DFT results

At the r2SCAN meta-GGA level, PdO2F (space group C2221) shows a lowest optical phonon at the zone centre (negative if imaginary) of 127.0 cm⁻¹.

At the r2SCAN meta-GGA level, Pt<sub>3</sub>RuNi<sub>4</sub> (space group Pmm2) (remark: doubtful) shows a lowest optical phonon at the zone centre (negative if imaginary) of 57.04 cm⁻¹.

At the MACE-MPA-0 (machine-learned potential) level, Zr<sub>2</sub>FeZn<sub>3</sub> (space group P6<sub>3</sub>/mmc) shows a lowest optical phonon at the zone centre (negative if imaginary) of 91.90 cm⁻¹.

At the HSE06 hybrid DFT level, V<sub>2</sub>TaC<sub>2</sub> (space group C2/c) shows a lowest optical phonon at the zone centre (negative if imaginary) of 149.6 cm⁻¹.